Simulation summary

DFT-HSE06 predicts that monoclinic Bi2Se3 (C2/c) has a calculated minimum direct band gap of 0.79 eV. In the lab, Bi2Se3 (tetradymite, R-3m) shows a band gap of 0.27 eV (298 K).
r2SCAN with the coupling to phonons gives orthorhombic Bi4Ti3Ca (Fmmm) a linear specific heat coefficient at the r2SCAN level of 7.87 mJ/(mol K²).